Simulation summary

Ruddlesden–Popper Sr3Ti2O7
functional: r2SCAN with the gap of HSE06, with independent particles
film's extinction coefficient k at 193 nm: 1.13
film's refractive index n at 193 nm: 1.98

inverse trirutile Cr2WO6
functional: r2SCAN+U
free path beyond which half of the heat is carried at 300 K by the Boltzmann equation in r2SCAN+U: 154.9 nm
share of the heat-carrying phonons' scattering that is by four-phonon collisions at 300 K by the Boltzmann equation in r2SCAN+U: 2.9 %
rise in the lattice thermal conductivity in r2SCAN+U at 300 K with one isotope of each element: 1.38 %

Tl6Si2O7 (#147)
functional: G0W0 with the Wannier-Mott model (from r2SCAN)
remark: with the binding by the Wannier-Mott model
calculated optical gap by G0W0 and the Bethe-Salpeter equation: 2.69 eV

CaPrCrO4 (#36)
functional: r2SCAN+U, with HSE06's ε∞
largest coupling of a longitudinal thickness vibration: 0.4 %
largest longitudinal piezoelectric voltage coefficient: 12.2 mV m/N
largest harvesting figure e31,f²/ε: 0.3 GPa
largest coupling of a shear thickness vibration: 0.1 %

PbLa2Se4 (I-42d)
functional: r2SCAN+rVV10
energy of formation: -1.9 eV per atom

Hf2Ta2C3 (#166)
functional: r2SCAN
density: 13.73 g/cm³
energy above competing phases: 3 meV/atom
cohesive energy: 8.27 eV/atom
states at Fermi level: 0.22 per eV per atom

Al2(SeO4)3 (#148)
functional: Boltzmann equation in r2SCAN
share of the lattice thermal conductivity that is tunnelling between modes at 300 K by the Boltzmann equation in r2SCAN: 27.00 %
ratio of the best direction's lattice thermal conductivity to the worst's at 300 K by the Boltzmann equation in r2SCAN: 1.23
lattice thermal conductivity in r2SCAN at 300 K in the worst direction: 2.10 W/(m K)
mean width of the phonons, as a share of their frequency, at 300 K by the Boltzmann equation in r2SCAN: 2.70 %
mean lattice thermal conductivity at 300 K by the Boltzmann equation in r2SCAN: 2.38 W/(m K)

TiMoB2 (#38)
functional: r2SCAN, harmonic
top of the phonon spectrum by r2SCAN: 747 cm⁻¹
lowest phonon among the waves that double the cell (negative if imaginary) by r2SCAN: 165 cm⁻¹
ratio of the lowest phonon gap's upper edge to its lower by r2SCAN (1 if there is no gap): 1.32

InTe (#160)
functional: DD-RSH-CAM with spin-orbit coupling
calculated excess of the least direct gap over the band gap by DD-RSH-CAM: 0.19 eV

As2Se2S (C2/m), (401) surface
functional: r2SCAN+rVV10
surface energy: 0.2 J/m²

LaPtSi2 (110) surface (#63)
functional: r2SCAN
work function: 2.9 eV

Ti4GeSi7 (I212121), (010) surface
functional: r2SCAN
surface energy: 1.9 J/m²

KLi2P (001) surface (#59)
functional: r2SCAN
surface energy: 0.4 J/m²

zinc-blende AlAs (#216)
functional: a model fitted to full electron-phonon transport (PBEsol, on bands fitted to HSE06's)
best power factor with electrons, as a mean over directions, by a model fitted to full matrix elements: 30 μW/(cm K²)

hexagonal NbB2
functional: anisotropic Eliashberg theory in PBEsol
superconducting temperature by anisotropic Eliashberg theory: 9.2 K
experiment: superconducting temperature 0.62 K (conflicting reports)

Cu2MgSnTe4 (I-42m), temperature: 300, bands: hse06, doping: 19
functional: r2SCAN's bands fitted to HSE06's (with spin-orbit coupling)
band gap of the bands used, in HSE06 with spin-orbit coupling, negative for an overlap: 0.71 eV

Zr5Ge2Sb2 (P21/c), no spin
functional: r2SCAN+rVV10
volume: 21 Å³ per atom

La2N2S (#15)
functional: r2SCAN
volume: 19 Å³ per atom

Ba4Ta2O9 (#174)
functional: r2SCANh
electronic permittivity: 3.57
lowest optical vibration at Γ: 42 cm⁻¹
highest vibration at Γ, with the longitudinal shift: 825 cm⁻¹

HfZn2Ga (P4/mmm)
functional: r2SCAN
volume: 16 Å³ per atom

CdAsP (Pna21)
functional: DD-r2SCANH with spin-orbit coupling
excess of the least direct gap over the band gap by DD-r2SCANH: 0.13 eV

Ca2YIr4Ge4 (001) surface (#121)
functional: r2SCAN
surface energy: 1.4 J/m²

Sc3AlSi2 (#63)
functional: r2SCAN
density: 3.17 g/cm³
energy above competing phases: 30 meV/atom
cohesive energy: 4.90 eV/atom
states at Fermi level: 0.55 per eV per atom

LiNiVO4 (#91), temperature: 300
functional: r2SCAN+U
share of the heat-carrying phonons' scattering that is by four-phonon collisions at 300 K by the Boltzmann equation in r2SCAN+U: 4.1 %
free path beyond which half of the heat is carried at 300 K by the Boltzmann equation in r2SCAN+U: 27.7 nm